First-principles data

Crystal & System & Theory & Remark & Result \\
\hline
AlMe2Cl adsorbed on Si(100)-(2×1), with one NH2 and one H on each dimer, and every NH2 on the same side of the row & molecular adsorption, coverage 0.85 nm⁻² & RPBE-D3//r2SCAN+rVV10 & not checked against measurements; counts from the monomer, though the vapour can be largely dimers & adsorption energy (negative if bound) -1.45 eV \\
c-[CH(SiH3)CHCHCHCH] adsorbed on MnP-structured RhSi(011) with Si termination (axis order b < a < c) & - & optB88-vdW//rev-vdW-DF2 & the same calculation in rev-vdW-DF2 missed its lab check; a pose with a barely broken bond is lower; some starts fell apart, so it may be short-lived & adsorption energy (negative if bound) -1.66 eV; formation energy (against SiH4(g), CH4(g) and H2(g)) 4.31 eV \\
PH3 on clean monoclinic ZrO2(-111) & molecular adsorption, coverage 0.75 nm⁻² & rev-vdW-DF2//r2SCAN+rVV10 & not checked against measurements & adsorption energy (negative if bound) -0.63 eV \\
AsH3 on the chlorinated monoclinic HfO2 (-111) surface (Cl: 2.3 terminal, 6.9 bridging per nm²) & molecular adsorption, coverage 0.76 nm⁻² & r2SCAN+rVV10 & not checked against measurements & adsorption energy (negative if bound) -0.22 eV \\
NO adsorbed on Al/Co-terminated CoAl(110) & - & rev-vdW-DF2 & this method missed its lab check & adsorption energy (negative if bound) -2.72 eV; formation energy (against NH3(g), H2O(g) and H2(g)) 1.50 eV \\
atomic F adsorbed on Ru(0001) precovered with 5.9 I per nm² & 1.02 nm² cell & RPBE//rev-vdW-DF2 & the same calculation in rev-vdW-DF2 missed its lab check on clean surfaces & adsorption energy (negative if bound) -3.76 eV; change in adsorption energy from the clean surface (positive if weaker) -0.02 eV \\
TMG on clean Ir(111) & molecular adsorption, coverage 0.98 nm⁻² & vdW-DF2 & the same calculation in r2SCAN+rVV10 missed its lab check; at best metastable, as a reacted form is lower in r2SCAN+rVV10 & adsorption energy (negative if bound) -0.51 eV \\
BH3 on Rh(111) in the presence of preadsorbed acac (1.3 ligands/nm²) & 1.57 nm² cell, acac: acetylacetonate & rev-vdW-DF2 & this method missed its lab check on clean surfaces & adsorption energy (negative if bound) -2.67 eV \\
CH3Br on the Si-terminated (110) surface of Mo3Si & - & rev-vdW-DF2 & this method missed its lab check & adsorption energy (negative if bound) -0.60 eV; formation energy (against CH4(g), HBr(g) and H2(g)) 0.16 eV \\
HfCl4 adsorbed on the clean Ni(100) surface & molecular adsorption, coverage 1.04 nm⁻² & r2SCAN+rVV10 & this method missed its lab check & adsorption energy (negative if bound) -3.03 eV \\
HF on a β-Si3N4(0001) substrate with OH and NH areal densities of 6.0 and 6.0 nm⁻², respectively & molecular adsorption, coverage 0.67 nm⁻² & RPBE-D3//r2SCAN+rVV10 & not checked against measurements; the surface is metastable, as it has a lower form & adsorption energy (negative if bound) -0.44 eV \\
TiCl4 on the bare CoSi2(111) surface, terminated by a complete Si-Co-Si trilayer & molecular adsorption, coverage 0.91 nm⁻² & vdW-DF2 & not checked against measurements; at best metastable, as a reacted form is lower in r2SCAN+rVV10 & adsorption energy (negative if bound) -0.03 eV \\